r2SCAN gives Ba2Mg4AlGe3 in P-4m2 an average QTAIM atomic volume of Ba of 28.5 Å^3, an average QTAIM atomic volume of Mg of 7.9 Å^3, an average QTAIM atomic volume of Al of 34.3 Å^3 and an average QTAIM atomic volume of Ge of 42.9 Å^3.